Simulation summary

| Formula | Symmetry | System | Method | Remark | Result |
|---|---|---|---|---|---|
| LaHfAs₂ | R3̄m | (101̄0) facet, 9.2 Å film | PET-OMat-S (machine-learned potential) | - | γ_surf 1.27 J/m2 |
| Cd2ZnSSe2 | P3m1 | neutral S vacancy (next to 1 Cd and 3 Zn), 36-atom cell, from the pure elements | PET-OMat-S (machine-learned potential) | - | defect formation energy 2.55 eV |
| Zn₂OS | I4̄2d | (110) facet, 8.7 Å film | WC | doubtful: it includes the strain energy of another functional's geometry | γ_surf 0.82 J/m2 |
| gadolinium vanadate (GdVO₄) | I4₁/amd | iridium-for-vanadium substitution, 1 in 6 | DFT-PBEsol | - | total spin magnetic moment of the cell 42 μ_B; largest single-site spin moment (m_max) 6.879 μ_B |